First-principles data

crystal & symmetry & system & method & result \\
\hline
Ag2MoBr6 & - & neutral Ag-on-Mo antisite in a sheet, 36-atom cell & DFT-r2SCAN & density of states within about 0.4 eV of the Fermi level 0.620 states/eV per atom; spin polarisation near the Fermi level 55.06 %; net spin moment of the cell 3 μB; largest spin moment on one atom 1.898 μB \\
HfTi$_{6}$Sn$_{4}$ & R$\bar{3}$m, no. 166 & - & DFT-PBEsol & density of states within about 0.4 eV of the Fermi level 1.019 states/eV per atom \\
Sr$_{2}$Pt$_{3}$PdAl$_{4}$ & P$\bar{4}$m2, no. 115 & neutral missing Sr atom, 30-atom supercell & rMGGAC & density of states within about 0.4 eV of the Fermi level 0.440 states/eV per atom \\
Zr$_{5}$AlC$_{2}$ & P$\bar{6}$m2, no. 187 & neutral missing C atom, 32-atom supercell & DFT-PBEsol & density of states within about 0.4 eV of the Fermi level 0.702 states/eV per atom \\
WRh$_{2}$ & Fmmm, no. 69 & - & r²SCAN+SOC & density of states within about 0.4 eV of the Fermi level 0.746 states/eV per atom \\
Y6Ga6SeS2 & C2/m & - & DFT-PBEsol & density of states within about 0.4 eV of the Fermi level 0.244 states/eV per atom; energy of mixing from Y2Ga2Se and Y2Ga2S in the R-3m structure 2.511 meV/atom \\
ScAgGe & P$\bar{6}$m2, no. 187 & Al on the Ge site, on 1 of 12 sublattice sites & DFT-r2SCAN & density of states within about 0.4 eV of the Fermi level 0.267 states/eV per atom \\
YPd$_{5}$Si & P4/mmm, no. 123 & neutral missing Si atom, 28-atom supercell & DFT-r2SCAN & density of states within about 0.4 eV of the Fermi level 0.365 states/eV per atom \\
BaMg7Al5 & Cm & - & MS0 & density of states within about 0.4 eV of the Fermi level 0.387 states/eV per atom \\
CoNi$_{2}$Cu$_{3}$Al$_{6}$ & Cmmm, no. 65 & Au on the Ni site, on 1 of 4 sublattice sites & DFT-r2SCAN & density of states within about 0.4 eV of the Fermi level 0.239 states/eV per atom; spin polarisation near the Fermi level -12.19 % \\
Co$_{2}$Cu$_{2}$Al$_{3}$ & I4mm, no. 107 & neutral Cu antisite on the Al site (next to 5 Al, 5 Co and 4 Cu), 35-atom supercell & DFT-PBEsol & density of states within about 0.4 eV of the Fermi level 0.523 states/eV per atom; net spin moment of the cell 0.000 μB; largest spin moment on one atom 0.000 μB \\
Sc$_{4}$Ru$_{2}$NiGa & R$\bar{3}$m, no. 166 & - & DFT-r2SCAN & density of states within about 0.4 eV of the Fermi level 0.500 states/eV per atom \\
YNi$_{2}$Al$_{2}$ & I4/mmm, no. 139 & neutral Al antisite on the Ni site (4-fold site), 30-atom supercell & DFT-HSE06 & density of states within about 0.4 eV of the Fermi level 0.524 states/eV per atom \\
Al$_{3}$In$_{2}$GaN$_{2}$As$_{4}$ & Cm, no. 8 & - & TASK & density of states within about 0.4 eV of the Fermi level 0.102 states/eV per atom \\
V$_{2}$NiAu & P4/mmm, no. 123 & neutral vanadium antisite on the Au site, 32-atom supercell & DFT-PBEsol & density of states within about 0.4 eV of the Fermi level 1.096 states/eV per atom \\
Sc$_{6}$Ag$_{5}$Bi & C2/m, no. 12 & Lu on the Sc site (next to 6 Ag, 2 Bi and 6 Sc), on 1 of 12 sublattice sites & r²SCAN+SOC & density of states within about 0.4 eV of the Fermi level 0.853 states/eV per atom \\